Calculations on C substituting for Si at the Σ3 (112)[1-10] symmetric tilt grain boundary in fluorite CoSi2 (0.96 solute atoms per nm²) with RPBE (remark: not checked against measurements) yield a ΔE_seg, most stable site, referenced to the like site in bulk CoSi2 (negative for binding) of -0.68 eV.
With transition-state theory on ωB97M-V//r2SCAN+rVV10, we obtain for the reaction MoCl5 → MoCl4* + Cl* at a full inhibitor layer of bis(dimethylamino)dimethylsilane (bound by SiMe2(NMe2)2 + H* → SiC4H12N* + C2H7N; 2.3 per nm²), less one molecule per cell, on hydroxylated m-ZrO2(-111) surface (4.5 bridging OH/nm²) (1.33 nm² cell, gas at 10 Pa) (remark: not checked against measurements; from a constrained structure, not a true saddle; with estimated vibrations) an Arrhenius activation energy for reaction from the adsorbed state (400 °C) of 1.08 eV, a common logarithm of the forward reaction rate coefficient (per second, from the adsorbed state) at 400 °C of 5.5 and a log10 of the forward rate per site in s⁻¹ at 400 °C, ignoring the reverse reaction of 4.1.